compound; space group; system; functional; remark; result
β-Ga2O3; C2/m; F on O's site, threefold (two octahedral Ga neighbors) O site, charge +1, no free-carrier scattering, 1e20 defects/cm³; r2SCAN + T-matrix and Boltzmann transport; "this method missed its lab check on dopants that give free carriers; the defect's scattering is probably a little low; the longest shear waves are probably too slow"; avg. phonon-defect relaxation rate 1/τ_def (f = 1 THz) 0.074 ns⁻¹
ZrClBr⁺ → Cl⁺ + ZrBr in the gas phase; -; -; ωB97M-V//ωB97X-D3(BJ); "not checked against measurements; a ground state's spin is unsure"; dissociation energy D_0 11.17 eV